Within GGA-PBEsol, Sc$_4$InYN$_6$ [C2/m] is found to have an isotropic aggregate V$_S$ of 4.944 km/s and a Θ$_D$ (elastic) of 713.1 K. Cs2KLa3TeSe5 [Cm] was studied in GGA-PBEsol, where its isotropic aggregate V$_S$ equals 1.891 km/s and its Θ$_D$ (elastic) equals 191.4 K. Be$_2$Si$_2$Bi$_3$Sb [C2] was studied in GGA-PBEsol, where its isotropic aggregate V$_S$ equals 2.281 km/s and its Θ$_D$ (elastic) equals 253.9 K. Within GGA-PBEsol, Li$_2$AcAlSe$_3$S [Cm] is found to have an isotropic aggregate V$_S$ of 2.306 km/s and a Θ$_D$ (elastic) of 271.3 K. Within SOGGA, Sc$_2$FeCuCo$_4$C$_2$ [I4/mmm] is found to have an isotropic aggregate V$_S$ of 3.756 km/s and a Θ$_D$ (elastic) of 565.1 K. Ba$_3$Sr$_3$Te$_2$Se$_4$ [C2] was studied in GGA-PBEsol, where its isotropic aggregate V$_S$ equals 2.146 km/s and its Θ$_D$ (elastic) equals 217.6 K. Within GGA-PBEsol, HgZn$_2$SSe$_2$ [Imm2] is found to have an isotropic aggregate V$_S$ of 1.948 km/s and a Θ$_D$ (elastic) of 227.8 K. Cu$_2$CoIrS$_4$ [Pm] was studied in PET-OMat-S (machine-learned potential), where its isotropic aggregate V$_S$ equals 2.302 km/s and its Θ$_D$ (elastic) equals 297.6 K. Within PET-OMAD-S (machine-learned potential), NiPd3In4 [Im-3m] is found to have an isotropic aggregate V$_S$ of 1.862 km/s and a Θ$_D$ (elastic) of 244.8 K. Within Stillinger-Weber (force field), ordered Cd$_{0.5}$Hg$_{0.5}$Se$_{0.25}$S$_{0.75}$ [C2] is found to have an isotropic aggregate V$_S$ of 2.153 km/s and a Θ$_D$ (elastic) of 242.3 K. SrNb$_2$Se$_6$ [C2/m] was studied in GGA-PBEsol, where its isotropic aggregate V$_S$ equals 1.506 km/s and its Θ$_D$ (elastic) equals 165.1 K. Within GGA-PBEsol, InAl4Sb5 [I-4] is found to have an isotropic aggregate V$_S$ of 2.438 km/s and a Θ$_D$ (elastic) of 259.7 K. Within PET-OMAD-S (machine-learned potential), LuZrRu$_2$ [Fm$\bar{3}$m] is found to have an isotropic aggregate V$_S$ of 2.447 km/s and a Θ$_D$ (elastic) of 315.8 K. ordered Mg$_{0.4}$Cd$_{0.2}$Hg$_{0.2}$Zn$_{0.2}$Se [Cm] was studied in r²SCAN, where its isotropic aggregate V$_S$ equals 1.867 km/s and its Θ$_D$ (elastic) equals 209.2 K. MnFe$_2$Hf$_3$Sb$_6$ [P$\bar{3}$1m] was studied in SevenNet-0 (machine-learned potential) (remark: doubtful: it relaxed to a cell whose proportions differ from the given one's by over 8%), where its isotropic aggregate V$_S$ equals 1.622 km/s and its Θ$_D$ (elastic) equals 193.2 K. Within GGA-PBEsol, PdSnSb2 [Cmmm] is found to have an isotropic aggregate V$_S$ of 1.557 km/s and a Θ$_D$ (elastic) of 181.1 K.